formula & symmetry & theory & remark & effective mass of electrons [m₀] \\
\hline
Mg$_3$Hf$_2$TiIr$_3$Al$_3$ & No. 44 & PBEsol & doubtful & 1.44 \\